When the reaction Al(C2H5)2* + TiBr4* → Al(C2H5)2Br* + TiBr3* on Al-terminated Al3Ti(110) is calculated with harmonic transition-state theory on r²SCAN+rVV10//rev-vdW-DF2 (remark: the same calculation in rev-vdW-DF2 missed its lab check on barriers; may include the slab's own magnetism; the program warned about an electronic state; a reactant or product has no intact minimum), the log10 of the forward reaction rate per site in s⁻¹ at unit coverages and 200 °C is 8.5, the log10 of the forward reaction rate per site in s⁻¹ at unit coverages and 300 °C is 9.2 and the log10 of the forward reaction rate per site in s⁻¹ at unit coverages and 400 °C is 9.6.
When the gas-phase dissociative ionization e⁻ + SiEtF → SiEt⁺ + F + 2 e⁻ is calculated with PBE0-D3(BJ)//ωB97X-D3(BJ) (remark: not checked against measurements), the thermochemical threshold at 0 K is 12.90 eV.
When Ti(NMe2)4 adsorbed on bare Mo(110) (coverage 0.89 × 10¹⁴ cm⁻², molecular state) is calculated with vdW-DF2, the minimum N-Mo distance between adsorbate N and surface Mo is 2.33 angstrom.
We ran RPBE on B migration by the vacancy mechanism in fluorite-type CoSi2 in Fm-3m (path: the lowest for long-range travel, on Si's site, paired with a vacancy of Si) (remark: a rival form or path lies close; not checked against measurements) and found that its migration volume (positive if pressure raises the barrier) is 2.7 Å³, its strain derivative of the migration barrier for biaxial strain in the (001) plane (tensile positive), minimum over orientations is -93 meV/%, its dE_m/dε for in-plane biaxial strain, (001) plane (ε > 0 in tension, max. over orientations) is 21 meV/%, its min. dE_m/dε over orientations (uniaxial stress ∥ [100], tensile ε > 0) is -32 meV/% and its largest (most positive) strain coefficient of the migration energy among orientations, under uniaxial tension along [100] is 37 meV/%.
We ran scalar-relativistic CCSD(T) on an isolated system of one neutral magnesium atom and one neutral vanadium atom (energies in the center-of-mass system, collision at zero impact parameter, lowest state found) (remark: not checked against measurements) and found that its closest-approach distance at 1 eV is 2.130 angstrom, its closest-approach distance at 3 eV is 1.864 angstrom, its closest-approach distance at 30 eV is 1.183 angstrom, its closest-approach distance at 100 eV is 0.901 angstrom, its closest-approach distance at 300 eV is 0.630 angstrom and its closest-approach distance at 1000 eV is 0.4207 angstrom.
We ran PBEsol ΔSCF on r²SCAN geometries on a nearest-neighbor As$_{\mathrm{Ga}}$–V$_{\mathrm{Ga}}$ pair in GaAs (gallium arsenide) (charge -1, atom: Ga with 4 As at 2.42 to 2.48 Å, 3.9 Å from the defect) (remark: such values missed their lab check, which had only other elements; one k-point can split like atoms by about 0.3 eV) and found that its Ga 2p core-level shift (CLS) referenced to the ideal bulk crystal is -0.46 eV.
When one H2O molecule in a-SiO$_2$ with a low mass density (transition-state structure in one cell's limiting constriction, whose centre lies 3.12 Å from the nearest atom of the undistorted network, shortest contact 2.25 Å from guest H to host O) is calculated with r²SCAN+rVV10 (remark: the glass is a bond-switching model; a lower path may be missing), the highest harmonic frequency of the guest (host atoms fixed) is 3870 cm^-1, the 2nd highest harmonic vibrational wavenumber of the guest in the rigid glass is 3760 cm^-1, the guest harm. vib. freq. (3rd highest, glass fixed) is 1600 cm^-1, the 4th highest harmonic vibrational wavenumber of the guest in the rigid glass is 290 cm^-1, the 5th highest harmonic vibrational wavenumber of the guest in the rigid glass is 230 cm^-1 and the 6th highest harmonic vibrational wavenumber of the guest in the rigid glass is 170 cm^-1.
We ran HSE06 on r²SCAN geometries on an O atom (bonded to 1 In, 1 Ga and 2 Zn; 3.63 Å from the defect) at an O vacancy holding two H (charge +2; as one H on metal and a hydroxyl; the missing O was bonded to 2 In and 1 Ga; nearest metals Ga at 1.8 Å, In at 2.4 Å, Zn at 2.9 Å, In at 3.0 Å and In at 3.7 Å) in InGaZnO$_4$ (amorphous, quench rate = 270 K/ps) (remark: such values missed their lab check; a learned potential made the glass) and found that its ¹⁷O NMR quadrupolar coupling parameter C_Q is -3.05 MHz.
We ran PBE0-D3(BJ)//ωB97X-D3(BJ) on the gas-phase dissociative electron attachment e⁻ + Rh(hfac)(C2H4)2 → Rh(hfac)(C2H4)⁻ + C2H4 (hfac: hexafluoroacetylacetonato) (remark: not checked against measurements) and found that its thermochemical threshold at 0 K is -0.07 eV.
We ran ωB97M-V//ωB97X-D3(BJ) on the gas-phase dissociative electron attachment e⁻ + SiI(NMe2)2 → SiI(NMe2) + NMe2⁻ (remark: not checked against measurements) and found that its thermochemical threshold at 0 K is 1.44 eV.
We ran r²SCAN + Landauer transport on interstitial O at the (8 $\bar{9}$ 1 12)/(3 2 $\bar{5}$ $\bar{1}$8) asymmetric grain boundary (64°) of hcp Ru (ML-potential energy ranking 2 of 159 (1 = lowest energy), solute loading 0.8 atoms per nm²) (remark: this method missed its lab check on pure metals' clean boundaries) and found that its impurity-induced excess boundary resistance (resistance × area) is 0.028 fΩ m², its area-specific resistance is 0.720 fΩ m², its mean electron reflectivity seen from the (8 $\bar{9}$ 1 12) grain is 54.5 %, its mean electron reflectivity seen from the (3 2 $\bar{5}$ $\bar{1}$8) grain is 56.3 % and its Landauer conductance per unit cross-sectional area is 0.7698 ×10¹⁵ S/m².
When the gas-phase dissociative ionization e⁻ + SiF3Br → SiF2Br⁺ + F + 2 e⁻ is calculated with r²SCAN-D4//ωB97X-D3(BJ) (remark: not checked against measurements), the thermochemical threshold at 0 K is 15.17 eV.